DFT results

crystal  symmetry  system  functional  volume [Å³ per atom]
Cd3In2GeO8  Cm  -0.5% equibiaxial strain in (001)  SevenNet-0+D3(BJ) (machine-learned potential)  13.8
Hf3Ti2MoN6  Pm  -  MACE-MPA-0 (machine-learned potential)  10.8